With DFT (r2SCAN), we obtain for ScTi4Co5 (P4/mmm, no. 123) a real part of the relative permittivity at 633 nm of 15 and an imaginary part of the relative permittivity at 633 nm of 20.
Calculations on PtCu4Zn4 (I4/mmm, no. 139) with DFT (r2SCAN) yield a real part of the relative permittivity at 633 nm of -13 and an imaginary part of the relative permittivity at 633 nm of 7.4.
With DFT (r2SCAN), we obtain for Sr2PtZn4Ga3 (P-4m2) a real part of the relative permittivity at 633 nm of -5.6 and an imaginary part of the relative permittivity at 633 nm of 18.
Calculations on Zr2RhZn (P4/mmm) with DFT (r2SCAN) yield a real part of the relative permittivity at 633 nm of -4.7 and an imaginary part of the relative permittivity at 633 nm of 23.